| compound | space group | case | functional | computed energy band gap [eV] |
|---|---|---|---|---|
| ordered WSe$_{0.5}$Te$_{1.5}$ | P3m1 | - | HSE06@PBE | 1.04 |
| ordered Ga$_{0.5}$Al$_{0.5}$N | P3m1 | (0001)-plane biaxial strain: +3%, cell clamped out of plane | HSE06@PBE | 3.34 |
| HfNb$_{4}$N$_{5}$ | I4/mmm | - | DFT-LDA | 0.00 |
| NbGaC$_{2}$ | P$\bar{3}$m1 | at the lattice parameters of NbSiC$_{2}$ | DFT (PBEsol) | 0.00 |
| BaGeO$_{3}$ | R32 | at the lattice parameters of PbGeO$_{3}$ | HSE06@PBE | 2.71 |
| Na$_{4}$NBr | P$\bar{6}$m2 | at the lattice parameters of Na$_{4}$NCl | DFT (PBE) | 0.00 |
| Hf$_{4}$TiCN$_{4}$ | R3m | biaxially strained by -1.5% in the (0001) plane | DFT (PBEsol) | 0.00 |
| ordered W$_{0.5}$Mo$_{0.5}$SeTe | P3m1 | - | HSE06 hybrid DFT | 1.02 |
| Bi$_{2}$O$_{2}$Se | I4/mmm | sheared by +1.5% between the [100] and [001] axes | DFT (PBE) | 0.40 |
| ordered In$_{0.5}$Ga$_{0.25}$Al$_{0.25}$N | Fmm2 | - | GLLB-SC | 1.63 |
| ordered In$_{0.25}$Ga$_{0.75}$Se | P3m1 | - | HSEsol | 1.27 |
| KNbO$_{3}$ | Pm$\bar{3}$m | biaxially strained by +2% in the (001) plane | HSE06 hybrid DFT | 2.60 |
| SnSO$_{4}$ | - | isolated sheet, biaxial in-plane strain ε = +1% | DFT (PBEsol) | 4.41 |
| Be$_{3}$HgS$_{2}$Te$_{2}$ | R3m | - | B3LYP | 1.99 |
| W$_{5}$Mo | Cmmm | - | rev-vdW-DF2 | 0.00 |
| La4Zr3O12 | R-3 | on the lattice of La4Ti3O12 | DFT (PBEsol) | 3.87 |